Computed values

Q: What does harmonic transition-state theory on rev-vdW-DF2 give for *Mo(NH$_3$)(PF$_3$)$_2$ → *Mo(PF$_3$)$_2$ + *NH$_3$ on β-Mo$_2$N(001) (Mo/N-terminated) (remark: this method missed its lab check on barriers; the program warned about an electronic state)?
A: The log₁₀(k_−1/s⁻¹), reverse step, per site with θ = 1 for each reacting adsorbate, T = 300 °C is 5.3.

Task: estimate the harmonic transition-state theory on RPBE//rev-vdW-DF2 result for NH$_2$N(ads) → NHN(ads) + H(ads) on the Pt(111) surface.
Answer: 200 °C forward rate constant, log10(k/s⁻¹) 7.6, 300 °C forward rate constant, log10(k/s⁻¹) 8.6, 400 °C forward rate constant, log10(k/s⁻¹) 9.3 and log₁₀(k_−1/s⁻¹), reverse step, per site with θ = 1 for each reacting adsorbate, T = 300 °C 7.7

Task: estimate the r²SCAN result for an In atom (bonded to 5 O and 1 H; to 5 O without the defect; 1.85 Å from the defect) at interstitial H (charge -1; as H on metal; nearest metals Zn at 1.6 Å, In at 1.9 Å, In at 3.1 Å, In at 3.3 Å and Zn at 3.5 Å) in amorphous In-Ga-Zn oxide (In:Ga:Zn = 2:1:3) (remark: not checked against measurements; a learned potential made the glass; usually not the lowest form at this charge; without the cell's charged background, about 0.2 eV higher per unit of positive charge; with the core hole its sign may differ).
Answer: initial-state In 1s binding energy relative to the average for indium in the defect-free film -0.16 eV and initial-state In 1s core-level binding energy shift relative to the same atom in the defect-free structure 0.02 eV

Q: What does r²SCAN on HSE06 geometries give for C on O's site next to F on O's site in monoclinic ZrO2 (space group P21/c) (charge 0, spin 1/2, on the O site with 4 Zr at a mean 2.21 Å and the O site with 3 Zr at a mean 2.09 Å, about C1 symmetry, nucleus: Zr with 6 O at 2.08 to 2.26 Å and 1 C at 2.27 Å, 2.27 Å from the atom with the most spin) (remark: this charge is never the stable one; the isotropic part is numerically unsure by about 3 MHz; the isotropic part lacks core polarization; in a test radical the isotropic part was over 25% off the all-electron value)?
A: The ⁹¹Zr Fermi contact term A$_{iso}$ is -35.7 MHz.

Q: What does r²SCAN+rVV10//rev-vdW-DF2 give for *CHCCHO + *O → *CHCCO + *OH on Rh(100) (remark: the same calculation in rev-vdW-DF2 missed its lab check)?
A: The activation energy E$_a$ (reference: reactants adsorbed separately) is 1.48 eV.

Task: estimate the r²SCAN+rVV10 result for one HF molecule on free-standing monolayer h-BN with a six-atom hole (one ring) whose 6 rim atoms each carry one H (at the transition state for passing through).
Answer: mean in-plane outward displacement of the nearest H atoms from the guest (pore widening) 0.29 Å and mean in-plane outward displacement of the nearest B atoms from the guest (pore widening) 0.11 Å

Q: What does ωB97M-V/SMD//B3LYP-D4 give for the second transition state in the aqueous cleavage of the Ti-N bond of TiF3-NH2 (a cluster model of the oxidised surface of a nitride of Ti) by HF (3 further explicit waters, etchant at 1 mol/L, a path on which the metal first binds the new group; at this point: Ti-N breaks)?
A: The Ti-N Wiberg bond order (bond to the leaving group) is 0.07, the partial charge on the central Ti from IAO population analysis is 1.69 e and the charge of the departing N atom in the intrinsic atomic orbital basis is -0.85 e.

Task: estimate the rev-vdW-DF2 result for H$_2$O* dissociation to OH* and H* on the PhEt-covered Ru(10$\bar{1}$5) surface (1.8 PhEt/nm²) (1.69 nm² cell, PhEt: ethylbenzene) (remark: not checked against measurements).
Answer: surface reaction energy ΔE, each adsorbate in its own cell -0.88 eV

Task: estimate the r²SCAN with semicore states result for an O atom (bonded to 2 In, 1 Ga and 1 Zn at 1.90 to 2.23 Å) in amorphous InGaZnO_x (In/Ga/Zn molar ratio 3/2/1) (defect-free, quenched sample 8) (remark: such values missed their lab check; a learned potential made the glass).
Answer: C_Q(¹⁷O) 1.80 MHz

Task: estimate the transition-state theory with Eckart tunneling on ωB97M-V//ωB97X-D3(BJ) result for the reaction of Ta(NH$_2$)$_2$Br$_3$ with NH$_3$ to form Ta(NH$_2$)$_3$Br$_2$ and HBr in the gas phase (remark: this method missed its lab check on rates).
Answer: decadic logarithm of the fraction of reactive collisions in the infinite-pressure limit at 100 °C -8.9, decadic logarithm of the fraction of reactive collisions in the infinite-pressure limit at 200 °C -8.0, decadic logarithm of the fraction of reactive collisions in the infinite-pressure limit at 300 °C -7.4 and decadic logarithm of the fraction of reactive collisions in the infinite-pressure limit at 400 °C -6.9

Task: estimate the r²SCAN+rVV10//rev-vdW-DF2 result for the reaction AlHCl* → AlH* + Cl* on Al-terminated D023-ZrAl3(110) (remark: this method puts whole depositions too far uphill).
Answer: surface reaction energy ΔE, each adsorbate in its own cell -0.06 eV

Q: What does LAK on r²SCAN geometries give for an O atom (bonded to 2 Ga and 1 Zn; to 2 Ga and 2 Zn without the defect; 1.92 Å from the defect) at an O vacancy (charge +2; the missing O was bonded to 1 Ga and 3 Zn; nearest metals Ga at 2.0 Å, Zn at 2.1 Å, Zn at 2.7 Å, Zn at 2.8 Å and Ga at 3.4 Å) in amorphous In-Ga-Zn oxide (In:Ga:Zn = 1:3:6) (remark: such values missed their lab check; a learned potential made the glass)?
A: The C_Q(¹⁷O) is 5.52 MHz.

Task: estimate the r²SCAN result for a Ga atom (bonded to 5 O; 3.83 Å from the defect) at an O vacancy holding one H (charge -1; as H on metal; the missing O was bonded to 1 Ga and 3 Zn; nearest metals Zn at 1.7 Å, Ga at 1.7 Å, Zn at 1.8 Å, Zn at 2.1 Å and Zn at 3.7 Å) in amorphous gallium zinc oxide with an atomic Ga:Zn ratio of 1:1 (remark: such values missed their lab check; a learned potential made the glass; it may ionize in a larger cell; metals trap two of the electrons).
Answer: ⁷¹Ga C_Q 17.5 MHz and EFG asymmetry parameter η 0.63

Task: estimate the harmonic transition-state theory on RPBE//rev-vdW-DF2 result for the reaction SiH2Cl2* → SiHCl2* + H* on Si-terminated MnP-type RhSi(011) (axes b < a < c) precovered with 12.6 Si per nm² (1.58 nm² cell) (remark: the search may have missed a lower arrangement of the layer; the reactant is unbound in this method, so this means little).
Answer: 200 °C forward rate constant, log10(k/s⁻¹) 5.5, 300 °C forward rate constant, log10(k/s⁻¹) 6.5 and 400 °C forward rate constant, log10(k/s⁻¹) 7.2

Q: What does HISS + one-dimensional multiphonon theory with HSE06 coupling give for Tc at a substitutional site in diamond cubic elemental silicon (space group Fd$\bar{3}$m, No. 227) (net spin 1 μB at charge 0 and 0 μB at charge -1) (remark: other routes probably dominate; depends on where the coupling is taken; such values missed their lab check badly, and real capture can be far faster)?
A: The direct non-radiative multiphonon capture cross-section for electrons at 300 K, defect initially in charge state 0 is 4.7e-23 cm².

Q: What does r²SCAN+rVV10 give for Ca-substituted wurtzite ZnO (25% cation-site substitution) ((0001) film at -2% biaxial strain, one quasi-random Zn36Ca12O48 cell)?
A: The cell volume per cation is 25.28 Å3, the c-to-a ratio is 1.620, the average internal parameter u is 0.3799 and the mean of the two in-plane normal stresses (positive in tension) is -2.7 GPa.

Q: What does r²SCAN ΔSCF give for a Ga atom (neighbours O at 1.84, 1.86 and 1.87 Å; H at 1.52 Å; nearest metal Ga at 3.18 Å; 1.52 Å from the defect) at an O vacancy holding two H (charge 0; as two H on metals; the missing O was bonded to 3 Ga; nearest metals Ga at 1.9 Å, Ga at 2.2 Å, Ga at 2.6 Å, Ga at 2.7 Å and Ga at 2.9 Å) in non-crystalline Ga$_2$O$_3$ (remark: not checked against measurements; a learned potential made the glass)?
A: The Ga 2p chemical shift in binding energy, referenced to the average of all Ga sites in the defect-free film is -0.62 eV.

Q: What does PBEsol on r²SCAN+rVV10 geometries give for (0001)-oriented wurtzite ZnO between short-circuited zirconium-terminated ZrN(111) electrodes (8 cation planes thick, rock-salt ZrN strained to fit the film, single domain) (remark: the same calculation in HSE06 missed its lab check; an interface reacted; sensitive to the k-mesh; a band edge is near the Fermi level in r2SCAN+rVV10, so carriers may spill into the film)?
A: The electron Schottky barrier height with polarization pointing away from the interface is -0.42 eV, the n-type SBH (polarization into the interface) is -0.45 eV, the Φ$_p$ (P pointing away from the interface) is 1.13 eV and the hole barrier Φ$_h$ at the interface with positive bound polarization charge is 1.15 eV.

Q: What does transition-state theory with Eckart tunneling on r²SCAN-D4//ωB97X-D3(BJ) give for the reaction of W(CH$_3$)$_5$F with HF to form W(CH$_3$)$_4$F$_2$ and CH$_4$ in the gas phase (remark: the same calculation in ωB97M-V missed its lab check on rates)?
A: The log10 k$_{HPL}$ at 100 °C (k in cm³/molecule/s) is -14.5, the log10 k$_{HPL}$ at 200 °C (k in cm³/molecule/s) is -14.5, the log10 k$_{HPL}$ at 300 °C (k in cm³/molecule/s) is -14.4 and the log10 k$_{HPL}$ at 400 °C (k in cm³/molecule/s) is -14.3.

Q: What does r²SCAN on r²SCAN+rVV10 geometries give for a Si atom (bonded to 3 H and N) of intact adsorbed SiH3(NiPr2) on fluorinated m-HfO$_2$($\bar{1}$11) at a coverage of 18.3 F atoms nm⁻² (coverage 0.76 per nm²) (remark: the surface is metastable, as it has a lower form; a bond of the surface opens)?
A: The Si Bader charge (ground state) is 2.74 e, the Si Bader charge (core-hole state, incl. hole charge) is 2.08 e and the Bader electron gain ΔN of the adsorbate in response to core ionization (overestimates the transferred charge) is 0.12.

Task: estimate the r²SCAN result for P replacing Si paired with Y replacing Hf in hafnium(IV) silicate (space group I4$_1$/amd, No. 141) (charge -2).
Answer: Bader charge on a single O atom at 3.0 Å from the defect centre, the higher of 2 distinct values there -1.44 e, Bader charge of one Si atom 3.1 Å from the defect center 3.13 e, Bader charge of one O atom 3.1 Å from the defect center -1.51 e, Bader charge of one O atom 3.6 Å from the defect center -1.51 e, Bader charge of one Hf atom 3.7 Å from the defect center 2.72 e and Bader charge of one O atom 3.9 Å from the defect center -1.46 e

Task: estimate the HSE result for La$_\text{i}$ migration in cubic indium monophosphide (space group F$\bar{4}$3m, No. 216) (path: the lowest for long-range travel, charge +3) (remark: a rival form or path lies close; the same calculation in r2SCAN missed its lab check).
Answer: ΔP$_{min}$, lowest principal value of the transition-state elastic dipole tensor less the orientational average of the ground-state one (P > 0 for expansion) -4.7 eV, second-largest eigenvalue of the migration dipole tensor P$_{sad}$ − ⟨P$_{gs}$⟩, ground state averaged over its orientations, positive sign for dilation -2.4 eV and largest principal value of the saddle-point elastic dipole tensor relative to the orientationally averaged ground-state dipole tensor (positive for lattice expansion) -0.3 eV

Q: What does HSE06 on r²SCAN geometries give for an O atom (bonded to 2 In, 1 Ga and 1 Zn; to 1 In, 1 Ga and 1 Zn without the defect; 3.15 Å from the defect) at an O vacancy with one H 2.2 Å away (charge -1; as H on metal; the missing O was bonded to 1 In, 1 Ga and 2 Zn; the metals nearest to the vacant site are Ga at 1.7 Å, Zn at 1.8 Å, Zn at 2.3 Å, In at 2.4 Å and Zn at 2.9 Å) in a-InGaZnO$_4$ (cooling rate 3 K/ps) (remark: such values missed their lab check; a learned potential made the glass; metals trap two of the electrons, and in HSE06 such forms are almost never as stable as charge +1)?
A: The C_Q(¹⁷O) is 3.24 MHz.

Q: What does r²SCAN give for Cr$_\text{i}$ migration in tungsten mononitride (space group Pm$\bar{3}$m, No. 221)?
A: The Bader atomic charge of chromium in the transition-state configuration is 1.25 e, the magnetic moment of Cr at the transition state is 2.13 μB, the relaxation volume at the saddle point is 10.8 Å3 and the minimum Cr-N distance at the transition state is 2.02 Å.